DFT results

IrSi (space group Pnma), vacancy-mediated migration of Cu, replacing iridium, paired with an iridium vacancy, b the shortest and c the longest axis; PBEsol on r2SCAN geometries (remark: the same calculation in r2SCAN missed its lab check; an upper bound); activation energy of diffusion at a fixed vacancy concentration 3.10 eV
Mo3Al (space group Pm-3n), vacancy-mediated migration of W, on the Mo sublattice, in a pair with one Mo vacancy; r²SCAN (remark: this method missed its lab check); activation energy of diffusion at a fixed vacancy concentration 3.53 eV
MoN (space group Pnma), vacancy-mediated migration of Pt, substituting for Mo, with an Mo vacancy partner, cell setting b < c < a; r²SCAN (remark: this method missed its lab check; the perfect host can distort, which makes this less sure; a structure wasn't relaxed in its final electronic state); activation energy of diffusion at a fixed vacancy concentration 1.96 eV
NbB2 (space group P6/mmm), vacancy-mediated migration of Bi, on the Nb sublattice, in a pair with one Nb vacancy; optB86b-vdW on r2SCAN geometries (remark: the same calculation in r2SCAN missed its lab check); activation energy of diffusion at a fixed vacancy concentration 5.38 eV
WSi2 (space group I4/mmm), vacancy-mediated migration of vanadium, on the W sublattice, in a pair with one W vacancy; RPBE on r2SCAN geometries (remark: the same calculation in r2SCAN missed its lab check; may not be converged with the cell's size; an upper bound); activation energy of diffusion at a fixed vacancy concentration 6.46 eV
MoC (space group P-6m2), vacancy-mediated migration of Ni, on the C sublattice, in a pair with one C vacancy; PBEsol on r2SCAN geometries (remark: the same calculation in r2SCAN missed its lab check); activation energy of diffusion at a fixed vacancy concentration 1.56 eV
Ti2AlN (space group P63/mmc), Bi migration by the vacancy mechanism, on Al's site, paired with a vacancy of Al; optB86b-vdW on r2SCAN geometries (remark: the same calculation in r2SCAN missed its lab check); activation energy of diffusion at a fixed vacancy concentration 0.29 eV
Ta2C (space group P-3m1), vacancy-mediated migration of Fe, on the Ta sublattice, in a pair with one Ta vacancy; r²SCAN (remark: this method missed its lab check); activation energy of diffusion at a fixed vacancy concentration 2.63 eV
TaB2 (space group P6/mmm), vacancy-mediated migration of Li, on the Ta sublattice, in a pair with one Ta vacancy; PBEsol on r2SCAN geometries (remark: the same calculation in r2SCAN missed its lab check); activation energy of diffusion at a fixed vacancy concentration 6.37 eV
TiN (space group Fm-3m), vacancy-mediated migration of Bi, on the N sublattice, in a pair with one N vacancy; RPBE on r2SCAN geometries (remark: the same calculation in r2SCAN missed its lab check); activation energy of diffusion at a fixed vacancy concentration 2.33 eV
Ru2Al3 (space group I4/mmm), vacancy-mediated migration of Ca, on the Ru sublattice, in a pair with one Ru vacancy; r²SCAN (remark: this method missed its lab check); activation energy of diffusion at a fixed vacancy concentration 2.33 eV
TiSi (space group Pnma), vacancy-mediated migration of Pt, substituting for Ti, with an Ti vacancy partner, cell setting b < c < a; RPBE on r2SCAN geometries (remark: the same calculation in r2SCAN missed its lab check); activation energy of diffusion at a fixed vacancy concentration 2.57 eV
ScAl (space group Pm-3m), vacancy-mediated migration of Ni, on the Al sublattice, in a pair with one Al vacancy; r²SCAN (remark: this method missed its lab check; the whole cell distorts, so it may depend on the cell's size); activation energy of diffusion at a fixed vacancy concentration 2.29 eV
Ni3Si (space group Pm-3m), vacancy-mediated migration of Zn, on the Ni sublattice, in a pair with one Ni vacancy; RPBE on r2SCAN geometries (remark: the same calculation in r2SCAN missed its lab check; an upper bound); activation energy of diffusion at a fixed vacancy concentration 0.75 eV
PtAl2 (space group Fm-3m), vacancy-mediated migration of Mn, on the Al sublattice, in a pair with one Al vacancy; RPBE on r2SCAN geometries (remark: the same calculation in r2SCAN missed its lab check); activation energy of diffusion at a fixed vacancy concentration 0.88 eV
TiB2 (space group P6/mmm), vacancy-mediated migration of Sn, on the Ti sublattice, in a pair with one Ti vacancy; r²SCAN (remark: this method missed its lab check; may not be converged with the cell's size; an upper bound); activation energy of diffusion at a fixed vacancy concentration 5.19 eV
Ti5Si3 (space group P63/mcm), vacancy-mediated migration of In, on the Ti sublattice, in a pair with one Ti vacancy; r²SCAN (remark: this method missed its lab check; an upper bound); activation energy of diffusion at a fixed vacancy concentration 2.47 eV
NiAl (space group Pm-3m), Cd migration by the vacancy mechanism, on Al's site, paired with a vacancy of Al; r²SCAN (remark: this method missed its lab check; an upper bound); activation energy of diffusion at a fixed vacancy concentration 1.95 eV
NbN (space group P-6m2), vacancy-mediated migration of Ge, on the Nb sublattice, in a pair with one Nb vacancy; RPBE on r2SCAN geometries (remark: the same calculation in r2SCAN missed its lab check); activation energy of diffusion at a fixed vacancy concentration 2.00 eV
ZrC (space group Fm-3m), vacancy-mediated migration of Ir, on the C sublattice, in a pair with one C vacancy; optB86b-vdW on r2SCAN geometries (remark: the same calculation in r2SCAN missed its lab check); activation energy of diffusion at a fixed vacancy concentration 2.35 eV
HfB2 (space group P6/mmm), vacancy-mediated migration of Sc, on the Hf sublattice, in a pair with one Hf vacancy; optB86b-vdW on r2SCAN geometries (remark: the same calculation in r2SCAN missed its lab check; may not be converged with the cell's size); activation energy of diffusion at a fixed vacancy concentration 6.54 eV
RhSi (space group Pnma), vacancy-mediated migration of Ni, replacing silicon, paired with a silicon vacancy, b the shortest and c the longest axis; RPBE on r2SCAN geometries (remark: the same calculation in r2SCAN missed its lab check); activation energy of diffusion at a fixed vacancy concentration 0.23 eV
V2N (space group P-31m), vacancy-mediated migration of Fe, substituting for V, as a complex with a vacant V site; optB86b-vdW on r2SCAN geometries (remark: the same calculation in r2SCAN missed its lab check); activation energy of diffusion at a fixed vacancy concentration 2.05 eV
Ni2Al3 (space group P-3m1), vacancy-mediated migration of Mg, starting from Mg_Ni + V_Ni, lowest-energy pair with Mg moved to the Al site; PBEsol on r2SCAN geometries (remark: the same calculation in r2SCAN missed its lab check; an upper bound); activation energy of diffusion at a fixed vacancy concentration 1.88 eV
TiAl3 (space group I4/mmm), V migration by the vacancy mechanism, starting from V on Al's site and a vacancy of Al, whose lowest pair has V moved to Ti's site; r²SCAN (remark: this method missed its lab check; a lower, disordered structure isn't counted; an upper bound); activation energy of diffusion at a fixed vacancy concentration 1.08 eV